Simulation summary

With Boltzmann equation in r2SCAN+rVV10, we obtain for ReSeS (space group C2/c) (temperature: 300) a r2SCAN BTE lattice thermal conductivity at 300 K, averaged over x, y and z of 32.89 W/(m K), a smallest principal value of the lattice thermal conductivity tensor at 300 K from the Boltzmann transport equation with r²SCAN of 1.85 W/(m K), a κL,max/κL,min (r2SCAN+vdW, 300 K) of 26.7, a mean relative phonon linewidth at 300 K (dispersion-corrected r2SCAN) of 0.2 % and a wave-like tunneling fraction of the lattice thermal conductivity at 300 K from the Boltzmann transport equation with r2SCAN of 1.00 %.
Calculations on wurtzite GaN (space group P63mc) (temperature: 300, grain: 20) with Boltzmann equation in r2SCAN yield a r2SCAN BTE lattice thermal conductivity at 300 K, averaged over x, y and z of 230.54 W/(m K), a smallest principal value of the lattice thermal conductivity tensor at 300 K from the Boltzmann transport equation with r²SCAN of 229.74 W/(m K), a ratio of maximum to minimum directional lattice thermal conductivity at 300 K from the Boltzmann transport equation with the r2SCAN functional of 1.01, a mean fractional phonon linewidth at T = 300 K from r²SCAN Boltzmann transport calculations of 0.17 %, a wave-like tunneling fraction of the lattice thermal conductivity at 300 K from the Boltzmann transport equation with r2SCAN of 0.02 % and a direction-averaged κL (r2SCAN, 300 K, 20 nm grains) of 21.1 W/(m K). Experiment gives it a thermal conductivity of 2 W/(cm K) (300 K).
With Boltzmann equation in r2SCAN, we obtain for Zn₃Ga₄N₆ (space group Pnnm) (temperature: 300) a r2SCAN BTE lattice thermal conductivity at 300 K, averaged over x, y and z of 39.90 W/(m K), a lattice thermal conductivity along the least conductive direction at 300 K (r2SCAN) of 15.11 W/(m K), a lattice thermal conductivity anisotropy κ_max/κ_min at 300 K (r2SCAN) of 3.7, a mean phonon Γ/ω (r2SCAN, 300 K) of 0.4 % and a wave-like tunneling fraction of the lattice thermal conductivity at 300 K from the Boltzmann transport equation with r2SCAN of 0.51 %.
Calculations on Cu2GeO3 (space group P-1) (temperature: 300) with Boltzmann equation in r2SCAN yield a r2SCAN BTE lattice thermal conductivity at 300 K, averaged over x, y and z of 11.25 W/(m K), a smallest principal value of the lattice thermal conductivity tensor at 300 K from the Boltzmann transport equation with r²SCAN of 5.41 W/(m K), a ratio of maximum to minimum directional lattice thermal conductivity at 300 K from the Boltzmann transport equation with the r2SCAN functional of 3.03, a mean fractional phonon linewidth at T = 300 K from r²SCAN Boltzmann transport calculations of 1.74 % and a wave-like tunneling fraction of the lattice thermal conductivity at 300 K from the Boltzmann transport equation with r2SCAN of 2.22 %.
With Boltzmann equation in r2SCAN, we obtain for ZnSi₃ON₄ (space group C2/m) (temperature: 300, grain: 20) a r2SCAN BTE lattice thermal conductivity at 300 K, averaged over x, y and z of 33.47 W/(m K), a smallest principal value of the lattice thermal conductivity tensor at 300 K from the Boltzmann transport equation with r²SCAN of 18.70 W/(m K), a ratio of maximum to minimum directional lattice thermal conductivity at 300 K from the Boltzmann transport equation with the r2SCAN functional of 2.58, a mean fractional phonon linewidth at T = 300 K from r²SCAN Boltzmann transport calculations of 0.69 %, a wave-like tunneling fraction of the lattice thermal conductivity at 300 K from the Boltzmann transport equation with r2SCAN of 0.94 % and a direction-averaged κL (r2SCAN, 300 K, 20 nm grains) of 8.2 W/(m K).
With Boltzmann equation in r2SCAN+rVV10, we obtain for ordered Mg₀.₂₅Cd₀.₇₅Te₂ (space group R3̄) (temperature: 300) a r2SCAN BTE lattice thermal conductivity at 300 K, averaged over x, y and z of 0.88 W/(m K), a smallest principal value of the lattice thermal conductivity tensor at 300 K from the Boltzmann transport equation with r²SCAN of 0.83 W/(m K), a ratio of maximum to minimum directional lattice thermal conductivity at 300 K from the Boltzmann transport equation with the r2SCAN functional of 1.09, a mean fractional phonon linewidth at T = 300 K from r²SCAN Boltzmann transport calculations of 4.88 % and a wave-like tunneling fraction of the lattice thermal conductivity at 300 K from the Boltzmann transport equation with r2SCAN of 17.87 %.
With Boltzmann equation in r2SCAN, we obtain for ZnSi₃P₂ (space group I4̄m2) (temperature: 300, grain: 20) a r2SCAN BTE lattice thermal conductivity at 300 K, averaged over x, y and z of 39.80 W/(m K), a smallest principal value of the lattice thermal conductivity tensor at 300 K from the Boltzmann transport equation with r²SCAN of 28.25 W/(m K), a ratio of maximum to minimum directional lattice thermal conductivity at 300 K from the Boltzmann transport equation with the r2SCAN functional of 1.61, a mean fractional phonon linewidth at T = 300 K from r²SCAN Boltzmann transport calculations of 0.55 %, a wave-like tunneling fraction of the lattice thermal conductivity at 300 K from the Boltzmann transport equation with r2SCAN of 0.20 % and a direction-averaged κL (r2SCAN, 300 K, 20 nm grains) of 6.22 W/(m K).
With Boltzmann equation in r2SCAN, we obtain for ilmenite-type MgGeO3 (space group R-3) (temperature: 300, grain: 20) a r2SCAN BTE lattice thermal conductivity at 300 K, averaged over x, y and z of 16.96 W/(m K), a smallest principal value of the lattice thermal conductivity tensor at 300 K from the Boltzmann transport equation with r²SCAN of 14.66 W/(m K), a ratio of maximum to minimum directional lattice thermal conductivity at 300 K from the Boltzmann transport equation with the r2SCAN functional of 1.23, a mean fractional phonon linewidth at T = 300 K from r²SCAN Boltzmann transport calculations of 1.16 %, a wave-like tunneling fraction of the lattice thermal conductivity at 300 K from the Boltzmann transport equation with r2SCAN of 2.15 % and a direction-averaged κL (r2SCAN, 300 K, 20 nm grains) of 5.7 W/(m K).
Calculations on chalcopyrite CdSiSb₂ (temperature: 300) with Boltzmann equation in r2SCAN yield a r2SCAN BTE lattice thermal conductivity at 300 K, averaged over x, y and z of 6.12 W/(m K), a smallest principal value of the lattice thermal conductivity tensor at 300 K from the Boltzmann transport equation with r²SCAN of 5.75 W/(m K), a ratio of maximum to minimum directional lattice thermal conductivity at 300 K from the Boltzmann transport equation with the r2SCAN functional of 1.10, a mean fractional phonon linewidth at T = 300 K from r²SCAN Boltzmann transport calculations of 0.93 % and a wave-like tunneling fraction of the lattice thermal conductivity at 300 K from the Boltzmann transport equation with r2SCAN of 1.62 %.
With Boltzmann equation in r2SCAN+rVV10, we obtain for NbTcS₄ (space group Pmma) (temperature: 300) (remark: relaxed again to a volume 8% larger than its try's) a r2SCAN BTE lattice thermal conductivity at 300 K, averaged over x, y and z of 48.84 W/(m K), a lattice thermal conductivity along the least conductive direction at 300 K (dispersion-corrected r2SCAN) of 3.35 W/(m K), a ratio of maximum to minimum directional lattice thermal conductivity at 300 K from the Boltzmann transport equation with the r2SCAN functional of 22.40, a mean relative phonon linewidth at 300 K (dispersion-corrected r2SCAN) of 0.2 % and a wave-like tunneling fraction of the lattice thermal conductivity at 300 K from the Boltzmann transport equation with r2SCAN of 0.14 %.
With Boltzmann equation in r2SCAN, we obtain for LaScPd2Bi2 (space group R3m) (temperature: 300) a r2SCAN BTE lattice thermal conductivity at 300 K, averaged over x, y and z of 2.84 W/(m K), a smallest principal value of the lattice thermal conductivity tensor at 300 K from the Boltzmann transport equation with r²SCAN of 2.06 W/(m K), a ratio of maximum to minimum directional lattice thermal conductivity at 300 K from the Boltzmann transport equation with the r2SCAN functional of 1.57, a mean fractional phonon linewidth at T = 300 K from r²SCAN Boltzmann transport calculations of 1.30 % and a wave-like tunneling fraction of the lattice thermal conductivity at 300 K from the Boltzmann transport equation with r2SCAN of 1.00 %.
Calculations on LuSi₃O (space group P3̄m1) (temperature: 300) with Boltzmann equation in r2SCAN+rVV10 yield a r2SCAN BTE lattice thermal conductivity at 300 K, averaged over x, y and z of 16.10 W/(m K), a mean relative phonon linewidth at 300 K (dispersion-corrected r2SCAN) of 0.9 % and a wave-like tunneling fraction of the lattice thermal conductivity at 300 K from the Boltzmann transport equation with r2SCAN of 3.47 %.
Calculations on spinel MgRh₂O₄ (space group Fd3̄m) (temperature: 300) with Boltzmann equation in r2SCAN yield a r2SCAN BTE lattice thermal conductivity at 300 K, averaged over x, y and z of 55.74 W/(m K), a smallest principal value of the lattice thermal conductivity tensor at 300 K from the Boltzmann transport equation with r²SCAN of 55.74 W/(m K), a ratio of maximum to minimum directional lattice thermal conductivity at 300 K from the Boltzmann transport equation with the r2SCAN functional of 1.00, a mean fractional phonon linewidth at T = 300 K from r²SCAN Boltzmann transport calculations of 0.46 % and a wave-like tunneling fraction of the lattice thermal conductivity at 300 K from the Boltzmann transport equation with r2SCAN of 0.70 %.
Calculations on SnGeTeSe (space group R3m) (temperature: 300) with Boltzmann equation in r2SCAN+rVV10 yield a r2SCAN BTE lattice thermal conductivity at 300 K, averaged over x, y and z of 2.01 W/(m K), a smallest principal value of the lattice thermal conductivity tensor at 300 K from the Boltzmann transport equation with r²SCAN of 1.28 W/(m K), a ratio of maximum to minimum directional lattice thermal conductivity at 300 K from the Boltzmann transport equation with the r2SCAN functional of 1.85, a mean fractional phonon linewidth at T = 300 K from r²SCAN Boltzmann transport calculations of 2.52 % and a wave-like tunneling fraction of the lattice thermal conductivity at 300 K from the Boltzmann transport equation with r2SCAN of 6.53 %.
With Boltzmann equation in r2SCAN, we obtain for ordered W₀.₅Mo₀.₅O₃ (space group R3) (temperature: 300) a r2SCAN BTE lattice thermal conductivity at 300 K, averaged over x, y and z of 4.33 W/(m K), a smallest principal value of the lattice thermal conductivity tensor at 300 K from the Boltzmann transport equation with r²SCAN of 4.24 W/(m K), a ratio of maximum to minimum directional lattice thermal conductivity at 300 K from the Boltzmann transport equation with the r2SCAN functional of 1.06, a mean fractional phonon linewidth at T = 300 K from r²SCAN Boltzmann transport calculations of 1.94 % and a wave-like tunneling fraction of the lattice thermal conductivity at 300 K from the Boltzmann transport equation with r2SCAN of 15.89 %.
Calculations on Ag₂ZnPtO₄ (space group P2/m) (temperature: 300, grain: 50) with Boltzmann equation in r2SCAN yield a r2SCAN BTE lattice thermal conductivity at 300 K, averaged over x, y and z of 12.91 W/(m K), a smallest principal value of the lattice thermal conductivity tensor at 300 K from the Boltzmann transport equation with r²SCAN of 6.85 W/(m K), a ratio of maximum to minimum directional lattice thermal conductivity at 300 K from the Boltzmann transport equation with the r2SCAN functional of 2.43, a mean fractional phonon linewidth at T = 300 K from r²SCAN Boltzmann transport calculations of 1.73 %, a wave-like tunneling fraction of the lattice thermal conductivity at 300 K from the Boltzmann transport equation with r2SCAN of 1.27 % and a direction-averaged κL (r2SCAN, 300 K, 50 nm grains) of 6.3 W/(m K).
With Boltzmann equation in r2SCAN+rVV10, we obtain for LiAgGa₂Te₄ (space group I4̄2m) (temperature: 300) a r2SCAN BTE lattice thermal conductivity at 300 K, averaged over x, y and z of 2.80 W/(m K), a smallest principal value of the lattice thermal conductivity tensor at 300 K from the Boltzmann transport equation with r²SCAN of 1.70 W/(m K), a ratio of maximum to minimum directional lattice thermal conductivity at 300 K from the Boltzmann transport equation with the r2SCAN functional of 1.96, a mean fractional phonon linewidth at T = 300 K from r²SCAN Boltzmann transport calculations of 2.07 % and a wave-like tunneling fraction of the lattice thermal conductivity at 300 K from the Boltzmann transport equation with r2SCAN of 2.73 %.
Calculations on Hg₂CdZnTe₄ (space group P4̄2m) (temperature: 300) with Boltzmann equation in r2SCAN+rVV10 yield a r2SCAN BTE lattice thermal conductivity at 300 K, averaged over x, y and z of 0.88 W/(m K), a smallest principal value of the lattice thermal conductivity tensor at 300 K from the Boltzmann transport equation with r²SCAN of 0.65 W/(m K), a ratio of maximum to minimum directional lattice thermal conductivity at 300 K from the Boltzmann transport equation with the r2SCAN functional of 1.53, a mean relative phonon linewidth at 300 K (dispersion-corrected r2SCAN) of 5.5 % and a wave-like tunneling fraction of the lattice thermal conductivity at 300 K from the Boltzmann transport equation with r2SCAN of 10.48 %.
Calculations on NaTmO₂ (space group R3̄m) (temperature: 300) with Boltzmann equation in r2SCAN yield a r2SCAN BTE lattice thermal conductivity at 300 K, averaged over x, y and z of 11.11 W/(m K), a lattice thermal conductivity along the least conductive direction at 300 K (r2SCAN) of 4.90 W/(m K), a ratio of maximum to minimum directional lattice thermal conductivity at 300 K from the Boltzmann transport equation with the r2SCAN functional of 2.91, a mean fractional phonon linewidth at T = 300 K from r²SCAN Boltzmann transport calculations of 2.28 % and a wave-like tunneling fraction of the lattice thermal conductivity at 300 K from the Boltzmann transport equation with r2SCAN of 1.58 %.
With Boltzmann equation in r2SCAN, we obtain for ordered PtSe₀.₅S₀.₅ (space group P4̄m2) (temperature: 300) a r2SCAN BTE lattice thermal conductivity at 300 K, averaged over x, y and z of 48.20 W/(m K), a smallest principal value of the lattice thermal conductivity tensor at 300 K from the Boltzmann transport equation with r²SCAN of 43.71 W/(m K), a ratio of maximum to minimum directional lattice thermal conductivity at 300 K from the Boltzmann transport equation with the r2SCAN functional of 1.15, a mean phonon Γ/ω (r2SCAN, 300 K) of 0.3 % and a wave-like tunneling fraction of the lattice thermal conductivity at 300 K from the Boltzmann transport equation with r2SCAN of 0.05 %.
With Boltzmann equation in r2SCAN, we obtain for CeBi₆O₁₂ (space group P1) (temperature: 300) a r2SCAN BTE lattice thermal conductivity at 300 K, averaged over x, y and z of 1.64 W/(m K), a smallest principal value of the lattice thermal conductivity tensor at 300 K from the Boltzmann transport equation with r²SCAN of 1.45 W/(m K), a ratio of maximum to minimum directional lattice thermal conductivity at 300 K from the Boltzmann transport equation with the r2SCAN functional of 1.31, a mean fractional phonon linewidth at T = 300 K from r²SCAN Boltzmann transport calculations of 4.47 % and a wave-like tunneling fraction of the lattice thermal conductivity at 300 K from the Boltzmann transport equation with r2SCAN of 29.39 %.
Calculations on BeGeN₂ (space group P4̄m2) (temperature: 300) with Boltzmann equation in r2SCAN yield a r2SCAN BTE lattice thermal conductivity at 300 K, averaged over x, y and z of 116.23 W/(m K), a lattice thermal conductivity along the least conductive direction at 300 K (r2SCAN) of 67.0 W/(m K), a ratio of maximum to minimum directional lattice thermal conductivity at 300 K from the Boltzmann transport equation with the r2SCAN functional of 2.09, a mean fractional phonon linewidth at T = 300 K from r²SCAN Boltzmann transport calculations of 0.22 % and a wave-like tunneling fraction of the lattice thermal conductivity at 300 K from the Boltzmann transport equation with r2SCAN of 0.06 %.
With Boltzmann equation in r2SCAN+rVV10, we obtain for As₂Te₂Se (space group P2₁/c) (temperature: 300) a r2SCAN BTE lattice thermal conductivity at 300 K, averaged over x, y and z of 1.66 W/(m K), a smallest principal value of the lattice thermal conductivity tensor at 300 K from the Boltzmann transport equation with r²SCAN of 0.74 W/(m K), a ratio of maximum to minimum directional lattice thermal conductivity at 300 K from the Boltzmann transport equation with the r2SCAN functional of 3.44, a mean fractional phonon linewidth at T = 300 K from r²SCAN Boltzmann transport calculations of 1.21 % and a wave-like tunneling fraction of the lattice thermal conductivity at 300 K from the Boltzmann transport equation with r2SCAN of 3.82 %.
With Boltzmann equation in r2SCAN, we obtain for AlGe2AsO8 (space group Immm) (temperature: 300, grain: 20) a r2SCAN BTE lattice thermal conductivity at 300 K, averaged over x, y and z of 32.41 W/(m K), a smallest principal value of the lattice thermal conductivity tensor at 300 K from the Boltzmann transport equation with r²SCAN of 28.27 W/(m K), a ratio of maximum to minimum directional lattice thermal conductivity at 300 K from the Boltzmann transport equation with the r2SCAN functional of 1.39, a mean fractional phonon linewidth at T = 300 K from r²SCAN Boltzmann transport calculations of 0.88 %, a wave-like tunneling fraction of the lattice thermal conductivity at 300 K from the Boltzmann transport equation with r2SCAN of 1.43 % and a direction-averaged κL (r2SCAN, 300 K, 20 nm grains) of 9.5 W/(m K).
Calculations on zircon-type ScPO4 (space group I41/amd) (temperature: 300) with Boltzmann equation in r2SCAN yield a r2SCAN BTE lattice thermal conductivity at 300 K, averaged over x, y and z of 16.87 W/(m K), a lattice thermal conductivity along the least conductive direction at 300 K (r2SCAN) of 14.2 W/(m K), a ratio of maximum to minimum directional lattice thermal conductivity at 300 K from the Boltzmann transport equation with the r2SCAN functional of 1.55, a mean fractional phonon linewidth at T = 300 K from r²SCAN Boltzmann transport calculations of 1.10 % and a wave-like tunneling fraction of the lattice thermal conductivity at 300 K from the Boltzmann transport equation with r2SCAN of 4.00 %.
With Boltzmann equation in r2SCAN, we obtain for RbK₃PbGe₃ (space group P4̄3n) (temperature: 300) a r2SCAN BTE lattice thermal conductivity at 300 K, averaged over x, y and z of 0.26 W/(m K), a smallest principal value of the lattice thermal conductivity tensor at 300 K from the Boltzmann transport equation with r²SCAN of 0.26 W/(m K), a ratio of maximum to minimum directional lattice thermal conductivity at 300 K from the Boltzmann transport equation with the r2SCAN functional of 1.00 and a mean phonon Γ/ω (r2SCAN, 300 K) of 5.7 %.
With Boltzmann equation in r2SCAN, we obtain for IrZnGa₂ (space group P4₂nm) (temperature: 300) a r2SCAN BTE lattice thermal conductivity at 300 K, averaged over x, y and z of 3.91 W/(m K), a smallest principal value of the lattice thermal conductivity tensor at 300 K from the Boltzmann transport equation with r²SCAN of 3.45 W/(m K), a ratio of maximum to minimum directional lattice thermal conductivity at 300 K from the Boltzmann transport equation with the r2SCAN functional of 1.20, a mean fractional phonon linewidth at T = 300 K from r²SCAN Boltzmann transport calculations of 1.60 % and a wave-like tunneling fraction of the lattice thermal conductivity at 300 K from the Boltzmann transport equation with r2SCAN of 5.59 %.
With Boltzmann equation in r2SCAN+rVV10, we obtain for CuCdPt₂O₆ (space group Cmmm) (temperature: 300) (remark: without scattering by spins) a r2SCAN BTE lattice thermal conductivity at 300 K, averaged over x, y and z of 34.85 W/(m K), a lattice thermal conductivity along the least conductive direction at 300 K (dispersion-corrected r2SCAN) of 23.39 W/(m K) and a κL,max/κL,min (r2SCAN+vdW, 300 K) of 2.2.
Calculations on ordered CdSb₀.₅As₀.₅ (space group Pca2₁) (temperature: 300) with Boltzmann equation in r2SCAN+rVV10 yield a r2SCAN BTE lattice thermal conductivity at 300 K, averaged over x, y and z of 1.10 W/(m K), a smallest principal value of the lattice thermal conductivity tensor at 300 K from the Boltzmann transport equation with r²SCAN of 1.00 W/(m K), a ratio of maximum to minimum directional lattice thermal conductivity at 300 K from the Boltzmann transport equation with the r2SCAN functional of 1.28, a mean fractional phonon linewidth at T = 300 K from r²SCAN Boltzmann transport calculations of 4.06 % and a wave-like tunneling fraction of the lattice thermal conductivity at 300 K from the Boltzmann transport equation with r2SCAN of 11.80 %.
With Boltzmann equation in r2SCAN, we obtain for magnesiochromite (MgCr₂O₄) (temperature: 300) (remark: without scattering by spins) a r2SCAN BTE lattice thermal conductivity at 300 K, averaged over x, y and z of 54.87 W/(m K), a smallest principal value of the lattice thermal conductivity tensor at 300 K from the Boltzmann transport equation with r²SCAN of 54.87 W/(m K) and a ratio of maximum to minimum directional lattice thermal conductivity at 300 K from the Boltzmann transport equation with the r2SCAN functional of 1.00.
With Boltzmann equation in r2SCAN+rVV10, we obtain for chalcopyrite MgSiN2 (space group I-42d) (temperature: 300, grain: 20) a r2SCAN BTE lattice thermal conductivity at 300 K, averaged over x, y and z of 64.63 W/(m K), a smallest principal value of the lattice thermal conductivity tensor at 300 K from the Boltzmann transport equation with r²SCAN of 59.51 W/(m K), a ratio of maximum to minimum directional lattice thermal conductivity at 300 K from the Boltzmann transport equation with the r2SCAN functional of 1.13, a mean fractional phonon linewidth at T = 300 K from r²SCAN Boltzmann transport calculations of 0.36 %, a wave-like tunneling fraction of the lattice thermal conductivity at 300 K from the Boltzmann transport equation with r2SCAN of 0.53 % and an average lattice thermal conductivity at 300 K for a grain size of 20 nm (r2SCAN+rVV10) of 14.0 W/(m K). As measured, MgSiN2 (Pna21) has a thermal conductivity of 23 W/(m K) (ceramic, 300 K).
With Boltzmann equation in r2SCAN, we obtain for PrBiHf2O7 (space group Cc) (temperature: 300) a r2SCAN BTE lattice thermal conductivity at 300 K, averaged over x, y and z of 1.10 W/(m K), a mean phonon Γ/ω (r2SCAN, 300 K) of 5.6 % and a relative coherence contribution to the lattice thermal conductivity at 300 K (r2SCAN) of 58 %.